HSE06 run on Ba4Mn3O10 [Cmce], (001) surface, ending in half a plane of O over BaMnO2, Ba, 2 O, Mn, 2 O, Ba, BaMnO2, 2 O and Mn, from the bulk band edges finished: ionization potential = 6.5 eV
r²SCAN+U run on spinel CdFe2O4(311) surface, terminated by half a layer of O, with O beneath, from the bulk band edges finished: ionization potential = 5.9 eV
r²SCAN+rVV10 run on C16H12MnN2O4(011) surface [P-1], NH-terminated, with H (out of CH), C, C, 2 C (out of C2H) and H beneath, from the bulk band edges finished: ionization potential = 5.7 eV
r²SCAN+rVV10 run on C13H14Cl2N2Pb(10-1) surface [P21/m], Pb-terminated, with 2 H beneath, from the bulk band edges finished: ionization potential = 5.4 eV
r²SCAN+rVV10 run on Ba2TeF2(101) surface [I4/mmm], Ba-terminated, with F beneath, from the bulk band edges finished: ionization potential = 2.6 eV
HSE06 run on C18H20N4NiO6 [P-1], (1-10) surface, ending in H (out of H2O) over H, half a plane of C, C, H (out of CH), C, H, C (out of CH), H, half a plane of C, CO, H, HO (out of H2O) and N, from the bulk band edges finished: ionization potential = 5.8 eV
r²SCAN+U run on inverse spinel MgFe2O4(110) surface [Imma], terminated by half a layer of Fe, with MgFeO4 beneath, from the bulk band edges finished: ionization potential = 5.6 eV
HSE06 run on SnV4O12(100) surface [C2], terminated by 2 O (out of 3 O), with O, O, V, V, O (out of 3 O) and O beneath, from the bulk band edges finished: ionization potential = 10.5 eV
HSE06 run on TlSbTe2 [R-3m], (10-11) surface, ending in half a plane of Sb over Te, from the bulk band edges finished: ionization potential = 4.3 eV
r2SCAN run on Ba6Si2O [P21/c], (010) surface, ending in Ba over Ba and Si, from the bulk band edges finished: ionization potential = 1.9 eV
r²SCAN+U run on MgGaMoO4(001) surface [Imma], Ga-terminated, with Mo2O4 beneath, from the bulk band edges finished: ionization potential = 5.5 eV
HSE06 run on In2AlN3(110) surface [Cmc21], N-terminated, with In beneath, from the bulk band edges finished: ionization potential = 6.0 eV
HSE06 run on AgZn2AlTe4 [I-42m], (110) surface, ending in Te over 2 Zn, from the bulk band edges finished: ionization potential = 5.7 eV
r2SCAN run on Ba5V5O14(01-11) surface [P-3m1], Ba-terminated, with Ba and O beneath, from the bulk band edges finished: ionization potential = 2.0 eV
HSE06 run on CoCl2·H2O(010) surface [Pna21], H-terminated, with O beneath, from the bulk band edges finished: ionization potential = 7.3 eV
HSE06 run on Ca4PdO6(10-11) surface [R-3c], Ca-terminated, with O beneath, from the bulk band edges finished: ionization potential = 5.6 eV
r2SCAN run on BaGe7P12 [R-3], (11-20) surface, ending in Ge over P, from the bulk band edges finished: ionization potential = 4.9 eV
r2SCAN run on marcasite-type FeSe2(010) surface [Pnnm], Se-terminated, with Fe beneath, from the bulk band edges finished: ionization potential = 5.0 eV
r2SCAN run on AuInCr4S8(100) surface [F-43m], terminated by half a layer of Au, with 2 S beneath, from the bulk band edges finished: ionization potential = 5.8 eV
r²SCAN+U run on columbite CoNb2O6(110) surface, O-terminated, with O and CoNb beneath, from the bulk band edges finished: ionization potential = 6.6 eV
HSE06 run on Ca2ScTaO6 [P21/m], (010) surface, ending in 2 O over ScTa, from the bulk band edges finished: ionization potential = 7.0 eV
r2SCAN run on Ca3ZnO4(112) surface [P4/mmm], CaO-terminated, with CaZnO2 beneath, from the bulk band edges finished: ionization potential = 4.1 eV
HSE06 run on KPb2Br5(101) surface [I4/mcm], terminated by half a layer of Br, with Br and Pb beneath, from the bulk band edges finished: ionization potential = 7.1 eV
r²SCAN+rVV10 run on ordered Mg0.25Cd0.75Te(001) surface [Amm2], terminated by half a layer of Cd, with 2 Te beneath, from the bulk band edges finished: ionization potential = 5.5 eV